Calculated properties

Pb3ZrTi2O9 in P4mm, In substituting for Pb (site 3 of 3), 1 in 6 | HSE06 (remark: doubtful) | total spin moment ms of the cell: 0.500 μB | largest single-site spin moment (m_max): 0.112 μB